amorphous Ga-Sn oxide (Ga:Sn = 1:1) / DFT-r2SCAN (remark: a learned potential made the glass; not checked against measurements) / share of Sn atoms with coordination number 5 21 % / share of Sn atoms with coordination number 6 77 % / share of Sn atoms with coordination number 7 2 %